Computed values

According to DFT-HSE06, Rh on Be's site in wurtzite BeO (space group P63mc) has a nearest-neighbour Rh–O distance, charge state -1 of 2.06 Å, a magnitude of the Rh displacement from its lattice site for defect charge -1 of 0.14 Å, a nearest-neighbour Rh–O distance, charge state -2 of 2.04 Å, a magnitude of the Rh displacement from its lattice site for defect charge -2 of 0.26 Å, a nearest-neighbour Rh–O distance, charge state -3 of 2.01 Å and a magnitude of the Rh displacement from its lattice site for defect charge -3 of 0.37 Å.